DFT results

When InTi3Se6 [R-3] is calculated with r2SCAN+rVV10, the CIELAB lightness is 59, the CIELAB red-green coordinate a* is 9, the CIELAB yellow-blue coordinate b* is 2 and the C* value in CIELAB color space is 9. We ran r2SCAN+rVV10 on monoclinic KTa2Te4 (potassium tantalum telluride) [C2/m, monoclinic] and found that its CIELAB lightness is 63, its CIELAB red-green coordinate a* is 1, its CIELAB yellow-blue coordinate b* is -2 and its C* value in CIELAB color space is 2. We ran DFT-r2SCAN on LaCu2GaAl [P4/nmm] and found that its CIELAB lightness is 78, its CIELAB red-green coordinate a* is 5, its CIELAB yellow-blue coordinate b* is 2 and its C* value in CIELAB color space is 5. We ran DFT-r2SCAN on tetragonal Ta-Ru-Al compound TaRu3Al2 [P4/mmm, tetragonal] and found that its CIELAB lightness is 75, its CIELAB red-green coordinate a* is -2, its CIELAB yellow-blue coordinate b* is -1 and its C* value in CIELAB color space is 2. When tetragonal Mg-Rh-Zn compound Mg4Rh3Zn [I4/mmm, tetragonal] is calculated with DFT-r2SCAN, the CIELAB lightness is 83, the CIELAB red-green coordinate a* is 1, the CIELAB yellow-blue coordinate b* is 11 and the C* value in CIELAB color space is 11. We ran r2SCAN+rVV10 on HfZr2Bi3 [Cmcm] and found that its CIELAB lightness is 76, its CIELAB red-green coordinate a* is -1, its CIELAB yellow-blue coordinate b* is 4 and its C* value in CIELAB color space is 4. We ran DFT-r2SCAN on MgRuGa [Pmmm] and found that its CIELAB lightness is 72, its CIELAB red-green coordinate a* is 1, its CIELAB yellow-blue coordinate b* is 12 and its C* value in CIELAB color space is 12. We ran DFT-r2SCAN on cubic Ti-V-W compound TiV2W [Fm-3m, cubic] and found that its CIELAB lightness is 76, its CIELAB red-green coordinate a* is 0.00, its CIELAB yellow-blue coordinate b* is 0.00 and its C* value in CIELAB color space is 0.00. We ran DFT-r2SCAN on cubic Ca-La-Ag compound CaLaAg4 [F-43m, cubic] and found that its CIELAB lightness is 83, its CIELAB red-green coordinate a* is -5, its CIELAB yellow-blue coordinate b* is 21 and its C* value in CIELAB color space is 22. We ran DFT-r2SCAN on hexagonal Ca-Pd-Ga-Sn compound Ca3PdGa3Sn2 [P-62m, hexagonal] and found that its CIELAB lightness is 82, its CIELAB red-green coordinate a* is -4, its CIELAB yellow-blue coordinate b* is 8 and its C* value in CIELAB color space is 8. We ran r2SCAN+rVV10 on SrAs2 [P21/m] and found that its CIELAB lightness is 66, its CIELAB red-green coordinate a* is 3, its CIELAB yellow-blue coordinate b* is -1 and its C* value in CIELAB color space is 3. When monoclinic Ca-Mg-Pd compound CaMg9Pd3 [C2/m, monoclinic] is calculated with DFT-r2SCAN, the CIELAB lightness is 91, the CIELAB red-green coordinate a* is -2, the CIELAB yellow-blue coordinate b* is 11 and the C* value in CIELAB color space is 12.